DFT results

We ran r2SCAN on Be on Nb's site in Nb (Im-3m) (remark: the same calculation in PBEsol missed its lab check) and found that its Ω_rel is -7.4 Å3, its strain derivative of the formation energy under tensile biaxial strain in the (110) plane is 38 meV/% and its strain coefficient of the formation energy for uniaxial stress along [100], tension positive is 24 meV/%.